Calculated properties

According to r2SCAN+rVV10, Ti6Pb2O (titanium lead oxide) (#164) has an electronic density of states near the Fermi level (within about 0.2 eV) of 0.856 states/eV per atom. According to r2SCAN+rVV10, the (010) surface of AgCoF4 (Cmmm) (10.9 Å film) (remark: not the ground state) has a maximum site-projected spin moment of 3.139 μB. According to r²SCAN, Ge at the Sn position in Mo-Sn compound MoSn2 (#140) (1 out of 16) has a substitution energy of 0.20 eV. At the GGA-PBEsol level, neutral interstitial Al in Ba-Au-Al compound Ba3Au4Al4 (#121) (33-atom cell, chemical potentials of the pure elements) shows a ΔE_f of 1.18 eV. According to MS-B86bl, a neutral Se vacancy (site 4 of 4) in MgPbSn4Se6 (P2/m) (24-atom cell, from the pure elements) has a ΔE_f of 1.90 eV. According to BEEF-vdW, Hf at the Zr position (site 3 of 3) in Zr-Ru compound Zr5Ru (#123) (1 out of 20) has an electronic density of states near the Fermi level (within about 0.4 eV) of 1.168 states/eV per atom. As measured, O3SnSr (Pnma) has a band gap of 4.16 eV. At the r2SCANh level, perovskite O3SnSr (#62) shows a computed maximum bandgap in the neighbourhood of the Fermi energy of 3.440 eV and a computed energy of the lowest unoccupied state relative to the highest occupied state of 3.440 eV. According to GGA-PBEsol, S substituting for N (next to 3 V and 3 Zr) in Zr2Ti2VN5 (R3m) (1 in 20) has an electronic density of states near the Fermi level (within about 0.4 eV) of 0.418 states/eV per atom. At the HSE level, a neutral O-site vacancy (site 2 of 3) in double perovskite La2LiO6Re (40-atom host supercell) shows a computed maximum bandgap in the neighbourhood of the Fermi energy of 1.146 eV, a computed energy of the lowest unoccupied state relative to the highest occupied state of 1.146 eV, a net spin magnetisation per cell of 10 μB and a maximum site-projected spin moment of 1.643 μB. At the rMS-RPBEl level, the Pt-Au compound PtAu2 (#164) shows an electronic density of states near the Fermi level (within about 0.4 eV) of 0.441 states/eV per atom. At the GGA-PBEsol level, BaMnFeAs2 (barium manganese iron arsenide) (#119) (remark: doubtful; without LO-TO splitting) shows a top zone-centre optical mode of 284 cm⁻¹. According to r²SCAN, a neutral Ga-on-Mn antisite in MnCo4Ga3 (Pmmm) (32-atom cell) (remark: doubtful) has a mean radial shift ⟨Δr⟩ of the defect's first neighbours (negative if inward) of -0.015 Å and a maximum atomic displacement in the host lattice of 0.044 Å. At the GGA-PBEsol level, the (001) surface of Mn3CoSi (P213) (9.0 Å film) (remark: doubtful: the cells may be in different spin or electronic states, so their differences needn't come from the stated change) shows a work function Φ of 4.28 eV. According to GGA-PBEsol, Bi at the Si position in Co2PdSi2 (cobalt palladium silicide) (#127) (1 out of 12) has an electronic density of states near the Fermi level (within about 0.4 eV) of 0.558 states/eV per atom. At the r²SCAN level, Fe at the Co position in CoCuF6 (cobalt copper fluoride) (#148) (1 out of 4) (remark: doubtful: the cells may differ in a second way, such as a distortion that only some of them made, so their differences needn't come from the stated change) shows an electronic density of states near the Fermi level (within about 0.4 eV) of 0.093 states/eV per atom and a spin polarization P close to the Fermi level of -16.05 %. At the TASK level, Ba2Sc2Au2Te3Se3 (Pm) shows a computed bandgap energy of 1.22 eV.